Computed values

According to r2SCAN, a neutral Ni-site vacancy (V_Ni) in Ni2Rh5 (space group I4/mmm) (35-atom simulation cell) has a D(E) averaged from about 0.4 eV below to about 0.4 eV above EF of 1.312 states/eV per atom, a spin polarization near the Fermi level of -14.16 %, a cell spin magnetic moment of 13.76 μ_B and a highest spin moment of any atom of 0.953 μ_B.

According to PBEsol, a neutral Ni vacancy in Ni2CuSb (space group Fm-3m) (32-atom cell) has a D(E) averaged from about 0.4 eV below to about 0.4 eV above EF of 0.531 states/eV per atom.

At the HSE06 level, Pt5Sc2Ge (space group Pbam) shows a D(E) averaged from about 0.4 eV below to about 0.4 eV above EF of 0.450 states/eV per atom.

At the r2SCAN level, As substituting for Ge (site 2 of 2) in BaCaRh2Ge2 (space group P4mm) (1 in 8) (remark: doubtful: the average over energy may be far from the value at the Fermi level itself, and can even change the other way) shows a D(E) averaged from about 0.4 eV below to about 0.4 eV above EF of 0.474 states/eV per atom.

At the r2SCAN level, Ni6Pt2LaCaB2 (space group P6/mmm) shows a D(E) averaged from about 0.4 eV below to about 0.4 eV above EF of 0.402 states/eV per atom.

According to r²SCAN+SOC, InPd3La2Si4 (space group P-4m2) has a D(E) averaged from about 0.4 eV below to about 0.4 eV above EF of 0.315 states/eV per atom.

According to HSE06, an Ag substitutional on Zn (Ag_Zn) (next to 1 Ca, 1 Pd and 12 Zn) in Zn11PdCa (space group P-1) (substitution level 1/22) has a D(E) averaged from about 0.4 eV below to about 0.4 eV above EF of 0.289 states/eV per atom.

According to MS-B86bl, Ga substituting for In (site 5 of 8) in In8N5P3 (space group Pm) (1 in 16) has a D(E) averaged from about 0.4 eV below to about 0.4 eV above EF of 0.073 states/eV per atom.

At the r2SCAN level, a Mn substitutional on Al (Mn_Al) in A15 AlV3 (substitution level 1/8) (remark: doubtful) shows a D(E) averaged from about 0.4 eV below to about 0.4 eV above EF of 1.108 states/eV per atom, a cell spin magnetic moment of 10.88 μ_B and a highest spin moment of any atom of 2.411 μ_B.

At the PBEsol level, Sc2Se (space group I4/mmm) shows a D(E) averaged from about 0.4 eV below to about 0.4 eV above EF of 0.816 states/eV per atom.

At the vdW-DF-cx level, a Co substitutional on Ru (Co_Ru) in Ni2RuMgC (space group P4/mmm) (substitution level 1/6) (remark: doubtful: the average over energy may be far from the value at the Fermi level itself, and can even change the other way) shows a D(E) averaged from about 0.4 eV below to about 0.4 eV above EF of 0.467 states/eV per atom.

According to r²SCAN+rVV10, NiCo5Ir (space group I4mm) has a D(E) averaged from about 0.4 eV below to about 0.4 eV above EF of 0.928 states/eV per atom, a spin polarization near the Fermi level of -53.09 % and a highest spin moment of any atom of 2.006 μ_B.

According to PBEsol, a C substitutional on O (C_O) (next to 2 Cu and 1 Mo) in cupric molybdate-III (substitution level 1/16) (remark: not the ground state) has a D(E) averaged from about 0.4 eV below to about 0.4 eV above EF of 0.283 states/eV per atom, a spin polarization near the Fermi level of -7.14 %, a cell spin magnetic moment of 1.923 μ_B and a highest spin moment of any atom of 0.469 μ_B.

At the r²SCAN+rVV10 level, a neutral Cu-on-Ru antisite defect (Cu_Ru) in ZnCu2RuSc4 (space group R-3m) (32-atom simulation cell) shows a D(E) averaged from about 0.4 eV below to about 0.4 eV above EF of 0.643 states/eV per atom.

At the HSE06 level, AlYSi2 (space group P-3m1) shows a D(E) averaged from about 0.4 eV below to about 0.4 eV above EF of 0.258 states/eV per atom.

According to optB86b-vdW, AgCuPt4 (space group I-4m2) (remark: doubtful) has a D(E) averaged from about 0.4 eV below to about 0.4 eV above EF of 0.407 states/eV per atom.

According to PBEsol, a neutral Li interstitial in Ba2Zr6O13 (space group C2/m) (42-atom cell) has a D(E) averaged from about 0.4 eV below to about 0.4 eV above EF of 0.239 states/eV per atom.

According to r²SCAN+SOC, a Ga substitutional on Sn (Ga_Sn) (8-fold site) in Sn3Rh5 (space group Cmmm) (substitution level 1/12) has a D(E) averaged from about 0.4 eV below to about 0.4 eV above EF of 0.544 states/eV per atom.

At the HSE06 level, Fe substituting for Rh in WRh3 (space group P63/mmc) (1 in 18) (remark: doubtful: the cells may be in different spin or electronic states, so their differences needn't come from the stated change) shows a D(E) averaged from about 0.4 eV below to about 0.4 eV above EF of 0.415 states/eV per atom.

According to HSE06, a Ni substitutional on Al (Ni_Al) in Al2Pt3Zr (space group P63/mmc) (substitution level 1/12) has a D(E) averaged from about 0.4 eV below to about 0.4 eV above EF of 0.293 states/eV per atom.

According to HSE12s, a S substitutional on Sb (S_Sb) (next to 4 Ga) in ordered Ga0.6Al0.4P0.6Sb0.4 (space group R3m) (substitution level 1/8) has a D(E) averaged from about 0.4 eV below to about 0.4 eV above EF of 0.144 states/eV per atom.

According to r²SCAN+rVV10, Ni3Pd3Co2 (space group Cm) has a D(E) averaged from about 0.4 eV below to about 0.4 eV above EF of 1.003 states/eV per atom, a spin polarization near the Fermi level of -71.85 % and a highest spin moment of any atom of 2.117 μ_B.

According to SG4, a Ga substitutional on Ge (Ga_Ge) in Cu2Pd6Ge (space group C2/m) (substitution level 1/4) has a D(E) averaged from about 0.4 eV below to about 0.4 eV above EF of 0.614 states/eV per atom.

At the HSEsol level, a neutral Se-site vacancy (V_Se) (site 7 of 8) in MoW2NbSe8 (space group Cm) (24-atom simulation cell) shows a D(E) averaged from about 0.4 eV below to about 0.4 eV above EF of 0.087 states/eV per atom.